DFT results

crystal	space group	method	result	experiment
hexagonal CaRh₆SiAs₃	P6̄m2	r2SCAN	bulk modulus B 193 GPa	-
cubic MgPdSn	F4̄3m	r2SCAN	net magnetic moment μ 0.00 μB per atom	-
monoclinic Y₆N₅	C2/m	r2SCAN	elongation of the Wulff polyhedron 1.01; flatness of the equilibrium crystal habit 1; relative area of the most exposed facet family in the Wulff construction 66 %; Wulff-shape surface energy Σγ_hkl A_hkl/ΣA_hkl 1.103 J/m2; formation energy of a 5-nanometer particle -1.606 eV/atom; Wulff shape sphericity Ψ 0.81	-
(211) cubic HoCu₃Fe₄O₁₂ surface	Im3̄	r2SCAN	surface energy γ 1.27 J/m2	-
hexagonal Hf₄GaAlC₂	P6̄m2	r2SCAN	shear modulus G 113 GPa; E 269 GPa	-
orthorhombic CdAlSbTe	Pmn2₁	r²SCAN+rVV10	shear modulus G 21 GPa; E 55 GPa	-
orthorhombic PrMnSi₂	Cmcm	r2SCAN	formation enthalpy -0.64 eV/atom	-
trigonal PtS₂	P3̄m1	HSE06 with spin-orbit coupling	calculated E_gap 0.65 eV	band gap = 0.95 eV
scheelite ZrGeO₄	-	G0W0 from r²SCAN	calculated Eg,dir − Eg (G0W0, no excitonic effects) 0.14 eV	-
orthorhombic Ir₃Zn	Imm2	PBEsol	bulk modulus B 308 GPa	-
ZnBeSe2	I-42d	DD-RSH-CAM with spin-orbit coupling	calculated E_gap 3.90 eV	-
Th2C2Te	C2/c	r2SCAN	net magnetic moment μ 0.00 μB per atom	-